Calculated properties

* intermetallic Lu2In (P63/mmc): r²SCAN DOS at EF 0.93 per eV per atom
* calcium magnesium zinc silicide (Ca2MgZn3Si4) (P-4m2): r²SCAN worst-axis ρ0λ 114 ×10⁻¹⁶ Ω m²
* silver chromium oxide (AgCrO4) (P21/c): r²SCAN volume per atom 14.0 Å³/atom
* yttrium platinum antimonide (Y2Pt9Sb) (P4/mmm): r²SCAN reflectivity (450 nm) 60 %, reflectivity (550 nm) 55 %, reflectivity (633 nm) 52 %, reflectivity (650 nm) 51 %
* niobium selenide (Nb2Se) (P4/nmm): r2SCAN+rVV10 ΔHf -0.63 eV atom⁻¹
* intermetallic CaTiPd6 (P4/mmm): r²SCAN bulk modulus K 138 GPa
* intermetallic Ba2ScMg2Bi4 (C2/m): r2SCAN+rVV10 electric field gradient (EFG) Vzz at barium nuclei 1.27 ×10²¹ V/m², electric field gradient asymmetry η at the barium nucleus 0.91, Ba quadrupolar coupling magnitude 7.26 MHz, frequency of the uppermost Ba NQR line 4.11 MHz, electric field gradient (EFG) Vzz at scandium nuclei -1.37 ×10²¹ V/m², electric field gradient asymmetry η at the scandium nucleus 0.61
* AuInTe2 (P-4m2): HSE theoretical E_gap 0.00 eV
* Cs2SrCo3F12 (C2/m): r2SCAN+U average Bader charge of Cs 0.94 e, average Bader charge of Sr 1.73 e, average Bader charge of Co 1.85 e, average Bader charge of F -0.76 e
* intermetallic CaYSn2 (Pmc21): r²SCAN reflectivity (450 nm) 47 %, reflectivity (550 nm) 44 %, reflectivity (633 nm) 43 %, reflectivity (650 nm) 43 %
* Rb2CrI5 (Cm): r2SCAN+U+rVV10 shifted to the HSE06 gap long-wavelength refractive index 2.07, electronic part of the relative permittivity (εel) 4.29, n(589 nm) 2.15, optical birefringence (λ → ∞) 0.153, birefringence at a wavelength of 589 nm 0.240, direct optical absorption onset E_onset at 1 μm⁻¹ 1.66 eV
* Y2Au5F21 (P2/c): r²SCAN mean atoms-in-molecules (AIM) basin volume for Y 11.6 Å^3, mean atoms-in-molecules (AIM) basin volume for Au 18.6 Å^3, mean atoms-in-molecules (AIM) basin volume for F 14.1 Å^3
* zirconium iron platinum antimonide (Zr2FePtSb2) (I-42d): r²SCAN energy spacing of the two uppermost valence bands 0.00 eV
* silver copper chloride (Ag2Cu2Cl5) (P21/m): r2SCAN+U+rVV10 mean atoms-in-molecules (AIM) basin volume for Ag 18.7 Å^3, mean atoms-in-molecules (AIM) basin volume for Cu 13.1 Å^3, mean atoms-in-molecules (AIM) basin volume for Cl 24.7 Å^3
* SrMn(AsO4)2 (C2/m): r2SCAN+U shifted to the HSE06 gap long-wavelength refractive index 1.94, electronic part of the relative permittivity (εel) 3.76, n(589 nm) 2.00, optical birefringence (λ → ∞) 0.046, birefringence at a wavelength of 589 nm 0.054, Abbe no. 19
* Na4Sr3As4 (Immm): r2SCAN+rVV10 shifted to the HSE06 gap long-wavelength refractive index 2.86, electronic part of the relative permittivity (εel) 8.20, n(589 nm) 3.17, optical birefringence (λ → ∞) 0.234, birefringence at a wavelength of 589 nm 0.431, direct optical absorption onset E_onset at 1 μm⁻¹ 0.71 eV